DFT-PBEsol gives In substituting for Cd in CdZn3S3Se (Pma2) (1 in 4) a calculated largest eigenvalue gap in the neighborhood of the Fermi level of 1.297 eV and a calculated occupied-unoccupied gap of 0.000 eV.